Calculated properties

compound & symmetry & case & theory & remark & isotropic part of the zinc-67 hyperfine coupling [MHz] & ⁶⁷Zn dipolar hyperfine coupling T (A∥ = a$_{iso}$ + 2T) [MHz] \\
\hline
B4 zinc oxide & - & Si$_{Zn}$–V$_{Zn}$ pair, charge +1, spin 1/2, about C1 symmetry, nucleus: Zn with 4 O at 1.94 to 2.00 Å, 2.0 Å from the atom with the most spin, the lower in isotropic coupling's size of 2 such & r²SCAN on HSE06 geometries & the isotropic part lacks core polarization & -18.0 & -1.88 \\
InGaZnO$_4$ (IGZO) & #10 & Zn$_{In}$, Ga and Zn ordered in rows, charge 0, spin 1/2, on the In site with 6 O at a mean 2.19 Å, about C2h symmetry, nucleus: Zn with 6 O at 2.04 to 2.29 Å, part of the defect, 2.04 Å from the atom with the most spin & HSE06 & the isotropic part lacks core polarization & -98.8 & -15.1 \\